* titanium monosilicide (Pnma, #62), bound P–vacancy pair, with the vacancy on the Si site,: r2SCAN (remark: not checked against measurements) log10 of the vacancy concentration per host atom required to trap 50% of the P at 100 °C -86.7, log10 of the vacancy concentration per host atom required to trap 50% of the P at 400 °C -48.2, log10 of the vacancy concentration per host atom required to trap 50% of the P at 800 °C -30.4
* TaSi2 (P6222), P trapped at a vacancy of Si: r2SCAN (remark: not checked against measurements) log10 of the vacancy concentration per host atom required to trap 50% of the P at 100 °C -81.9, log10 of the vacancy concentration per host atom required to trap 50% of the P at 400 °C -45.8, log10 of the vacancy concentration per host atom required to trap 50% of the P at 800 °C -29.0